Computed values

Compound & Symmetry & Case & Functional & Remark & Result \\
\hline
Sn2ZnSr & #11 & Ga_Zn defect, doped with 25% gallium & GGA-PBEsol & - & DOS near EF (about ±0.4 eV) 0.250 states/eV per atom \\
Cu3SbS4 & Fmm2 & - & GGA-PBEsol & - & DOS near EF (about ±0.4 eV) 0.324 states/eV per atom \\
RhCo2Ni3Al6 & Amm2 & Ga substituting for Co (site 2 of 2), 1 in 4 & r2SCAN+rVV10 & - & DOS near EF (about ±0.4 eV) 0.363 states/eV per atom; spin polarisation in the vicinity of the Fermi level -9.09 %; net spin magnetisation per cell 3.158 Bohr magnetons; highest spin magnetic moment among all atomic sites 1.099 Bohr magnetons \\
GaPtSr & #194 & Hg_Ga defect, 1 out of 8 & optB86b-vdW & - & DOS near EF (about ±0.4 eV) 0.553 states/eV per atom \\
CoMgLi2N2 & #160 & - & PBEsol+SOC & not the ground state & DOS near EF (about ±0.4 eV) 0.452 states/eV per atom; highest spin magnetic moment among all atomic sites 2.030 Bohr magnetons; largest orbital moment magnitude on any atom 0.146 Bohr magnetons \\
ZnRhTi & #63 & - & r²SCAN & - & DOS near EF (about ±0.4 eV) 0.561 states/eV per atom \\
Zn8Sc3Y & #156 & - & HSE & - & DOS near EF (about ±0.4 eV) 0.550 states/eV per atom \\
C15 ZrCr2 & Fd-3m & - & r²SCAN & doubtful: the average over energy may be far from the value at the Fermi level itself, and can even change the other way & DOS near EF (about ±0.4 eV) 0.806 states/eV per atom \\
MnAl3 & Fmmm & - & optB86b-vdW & - & DOS near EF (about ±0.4 eV) 0.441 states/eV per atom; spin polarisation in the vicinity of the Fermi level -5.93 %; highest spin magnetic moment among all atomic sites 1.793 Bohr magnetons \\
RuMn5Nb6 & #71 & - & MS-B86bl & - & DOS near EF (about ±0.4 eV) 0.444 states/eV per atom \\
Y3Rh2AgIn3 & P-62m & - & WC & - & DOS near EF (about ±0.4 eV) 0.609 states/eV per atom \\
IrTiSr & #129 & Mo_Ti defect, 1 out of 8 & optB86b-vdW & - & DOS near EF (about ±0.4 eV) 0.915 states/eV per atom \\
SnInTi4C2 & #187 & neutral V_Sn defect, 32-atom simulation cell & GGA-PBEsol & - & DOS near EF (about ±0.4 eV) 0.476 states/eV per atom \\
Sn2La6NO & #225 & Bi_Sn defect, 1 out of 8 & DFT-LDA & - & DOS near EF (about ±0.4 eV) 0.855 states/eV per atom \\
Au3NiLa2Ge4 & #115 & - & AM05 & - & DOS near EF (about ±0.4 eV) 0.485 states/eV per atom \\
Pb2Ag5O6 & #162 & Sb_Pb defect, 1 out of 4 & BLYP & - & DOS near EF (about ±0.4 eV) 0.086 states/eV per atom \\
Mo2C & P-31m & - & r2SCAN-L & - & DOS near EF (about ±0.4 eV) 0.699 states/eV per atom \\
Rh3Ti & #221 & - & r2SCAN+SOC & - & DOS near EF (about ±0.4 eV) 0.836 states/eV per atom \\
La12AgAl3 & P4/mmm & - & HSE & - & DOS near EF (about ±0.4 eV) 1.020 states/eV per atom \\
beta-cobalt aluminide & - & Cu_Co defect, 1 out of 16 & r²SCAN & - & DOS near EF (about ±0.4 eV) 0.466 states/eV per atom \\
ordered Sn0.125Ge0.875 & #146 & - & GFN1-xTB (tight binding) & - & DOS near EF (about ±0.4 eV) 0.321 states/eV per atom \\
Zn7AgBa2 & #115 & Al_Zn defect (site 3 of 5), 1 out of 28 & r²SCAN & - & DOS near EF (about ±0.4 eV) 0.560 states/eV per atom \\
Ta9Ni2S6 & P-62m & Se substituting for S (4-fold site), 16.7% Se & HSE & - & DOS near EF (about ±0.4 eV) 0.320 states/eV per atom \\
Ni9Co3Fe4 & #115 & Pd_Ni defect (site 3 of 5), doped with 11.1% palladium & mBEEF & - & DOS near EF (about ±0.4 eV) 0.576 states/eV per atom; spin polarisation in the vicinity of the Fermi level -50.55 %; net spin magnetisation per cell 23.38 Bohr magnetons; highest spin magnetic moment among all atomic sites 3.228 Bohr magnetons \\
Mo3V3B4 & #5 & Mn_V defect (12-fold site), 1 out of 9 & HSE & - & DOS near EF (about ±0.4 eV) 0.256 states/eV per atom; spin polarisation in the vicinity of the Fermi level 16.10 %; net spin magnetisation per cell 4.746 Bohr magnetons; highest spin magnetic moment among all atomic sites 3.481 Bohr magnetons \\
NpO & Fm-3m & - & HSE & doubtful & DOS near EF (about ±0.4 eV) 0.449 states/eV per atom; spin polarisation in the vicinity of the Fermi level 32.09 % \\
CuNiCo2 & #119 & - & GGA-PBEsol & - & DOS near EF (about ±0.4 eV) 1.142 states/eV per atom; spin polarisation in the vicinity of the Fermi level -67.04 %; highest spin magnetic moment among all atomic sites 1.706 Bohr magnetons \\
Ru5Ta & #15 & neutral Ta_Ru defect (next to 10 Ru and 2 Ta), 36-atom simulation cell & GGA-PBEsol & - & DOS near EF (about ±0.4 eV) 0.970 states/eV per atom \\
AuPt3B4 & #21 & - & MVS & - & DOS near EF (about ±0.4 eV) 0.272 states/eV per atom \\
ordered W0.75Mo0.25Ge0.5Si1.5 & #12 & - & AM05 & - & DOS near EF (about ±0.4 eV) 0.150 states/eV per atom \\
BiLa4As2 & #11 & neutral As_i defect, 28-atom simulation cell & GGA-PBEsol & - & DOS near EF (about ±0.4 eV) 0.717 states/eV per atom \\
γ′-AlCu3 & - & - & DFT-LDA & - & DOS near EF (about ±0.4 eV) 0.300 states/eV per atom \\